Within optB88-vdW//rev-vdW-DF2, the splitting of surface-bound Si2H6 into 2 surface-bound SiH3 fragments on molybdenum(321) with a pre-existing silicon coverage of 5.4 atoms per nm² (1.11 nm² cell) (remark: the same calculation in rev-vdW-DF2 missed its lab check on clean surfaces' barriers; an adsorbate has partly split; it may split as it lands; the barrier may be far too high, as the top wasn't joined to the reactant; no saddle, as the path falls straight to the products; further bonds break past the saddle) is found to have a maximum energy along the proposed reaction path, relative to the adsorbed reactant of 0.88 eV. Within rev-vdW-DF2, SiH2I2* ⟶ SiH2I* + I* on a 3.4 nm⁻² EtCp-precovered, Si-terminated CoSi2(111) surface (1.49 nm² cell) (remark: this method missed its lab check on clean surfaces' barriers; the layer has a lower arrangement that the search missed; a lower path may have been missed; no saddle, and the path may rise further) is found to have a maximum energy along the proposed reaction path, relative to the adsorbed reactant of 2.20 eV and a barrier along the proposed path, relative to the gas-phase reactant of 1.72 eV. the bond-breaking step RuOF4* → RuF4* + O* on aluminum-precovered ruthenium (0001), 13.8 Al nm⁻² (1.02 nm² cell) was studied in rev-vdW-DF2 (remark: this method missed its lab check on clean surfaces' barriers; an adsorbed state may be short-lived; it may split as it lands; no saddle, as the path falls straight to the products; further bonds break past the saddle; the top lies below the separated reactants or products), where its maximum energy along the proposed reaction path, relative to the adsorbed reactant equals -0.06 eV.